First-principles data

At the r²SCAN level, MgSnTa2O8 (space group Amm2) (+1% biaxial strain in (010), no Poisson relaxation) shows a directional harmonic mean hole mass ⟨1/m_h*⟩⁻¹ of 1.532 m_e.

According to GGA-PBEsol, SnGeSiN4 (space group Cm) (+1% biaxial strain in (001), no Poisson relaxation) has a directional harmonic mean hole mass ⟨1/m_h*⟩⁻¹ of 0.654 m_e, a strain energy of 3.491 meV per atom and a mean in-plane stress σ_∥ (positive = tensile) of 5.524 GPa.

At the DFT-LDA level, Li2NbBiO6 (space group R3) (ε_[0001] = +1%, uniaxial) shows a directional harmonic mean hole mass ⟨1/m_h*⟩⁻¹ of 1.933 m_e, a strain energy of 0.229 meV per atom and a σ_uniaxial (tensile > 0) of 1.099 GPa.

At the GGA-PBEsol level, Mg3MnO4 (space group Pm-3m) (+2% biaxial strain in (001), no Poisson relaxation) (remark: doubtful) shows a directional harmonic mean hole mass ⟨1/m_h*⟩⁻¹ of 1.407 m_e and a strain energy of 7.915 meV per atom.